First-principles data

Ta2TeSe in P-6m2
functional: optB86b-vdW
magnetic moment per atom: 0.00 μ_B/atom

B1 Na1 Pt1 in P-6m2, wavelength: 633, thickness: 10
functional: PBEsol, for the best-conducting or the mean polarisation
lowest plasmon energy ħω_p (highest-conductivity or averaged polarization): 2.05 eV